Q: What does HSE06 hybrid DFT give for K4AuCuAsP [Cm]?
A: The excess enthalpy over a mechanical mixture of C2/m K4AuCuAs2 and C2/m K4AuCuP2 is 0.370 meV atom⁻¹.

Q: What does MS-PBEl give for A15 Mo3Ir?
A: The N(E) within ~0.4 eV of EF is 1.066 states/eV per atom.

Task: estimate the HSE06 hybrid DFT result for YPtP(11-20) [P-6m2] (t_film = 12.2 Å).
Answer: work function Φ 4.06 eV

Task: estimate the rev-vdW-DF2 result for a 2D sheet of AuGaTe2 [Ibam] (number of layers: 1).
Answer: electron effective mass m* 0.22 m_e

Q: What does BEEF-vdW give for a Bi substitutional on Sb (4-fold site) in BaPdZnSb2 [Cmme] (1-in-12 replacement)?
A: The N(E) within ~0.4 eV of EF is 0.304 states/eV per atom.

Task: estimate the r2SCAN meta-GGA result for Sc6Zn5Sn(010) [Cmmm] (t_film = 14.2 Å).
Answer: N(E) within ~0.2 eV of EF 0.969 states/eV per atom

Q: What does HISS+SOC give for ZrS2I2 [C2/m]?
A: The calculated direct gap Eg,dir is 2.509 eV and the orientationally averaged effective hole mass (harmonic average) is 0.873 m_e.

Q: What does PET-OMat-S (machine-learned potential) give for Nb2RhCo [P4/mmm]?
A: The Voigt–Reuss–Hill shear modulus is 49.86 GPa, the E_Hill is 138.0 GPa, the C11 is 279.1 GPa, the C12 is 118.8 GPa, the C13 is 176.5 GPa and the C33 is 296.1 GPa.

Task: estimate the DFT (PBEsol) result for SrTe(10-10) [P63/mmc] (t_film = 11.9 Å).
Answer: ionization potential (IP) 5.10 eV

Task: estimate the DFT (PBEsol) result for a (0001) slab of Ge3N4 (approximately 8 Å thick, with As on the outermost N sites).
Answer: ionization potential (IP) 5.58 eV

Task: estimate the r2SCAN+rVV10 result for the (001) surface of SrCrO4 [I41/a] (12.3 Å film).
Answer: ionization potential (IP) 7.29 eV

Q: What does PBE0 give for Mg2Ag4Ga2OF13 [Pm] (two widely spaced dopants)?
A: The calculated maximum gap around the Fermi energy is 2.424 eV and the calculated energy gap between occupied and unoccupied states is 1.698 eV.